Calculated properties

rhombohedral Ni<sub>3</sub>Cu<sub>3</sub>Sn<sub>2</sub> (R-3m, #166) | r2SCAN meta-GGA (remark: doubtful: it includes the strain energy of another functional's geometry) | formation energy: 0.0 eV per atom